Computed values

| Crystal | Space group | Method | Remark | Formation energy per atom [eV per atom] |
|---|---|---|---|---|
| Sc5SiTe4 | I4/m | DFT (PBEsol) | - | -1.14 |
| CaRhC | P42/mmc | DFT-LDA | doubtful: it includes the strain energy of another functional's geometry | 0.01 |
| ScAg2SbS4 | P2/m | DFT-LDA | doubtful: it includes the strain energy of another functional's geometry | -0.74 |
| LaNiGaSi | Cmcm | DFT (PBEsol) | - | -0.77 |